DFT results

1. MnWF6 (space group R-3): PET-OMat-S (machine-learned potential) lowest optical phonon frequency at Γ (imaginary shown as negative) 61.82 cm-1
2. Ca2Ge3 (calcium germanide) (space group C2/m, No. 12): DFT (LDA) density of states N(E) averaged over approximately EF ± 0.2 eV 0.531 states/eV per atom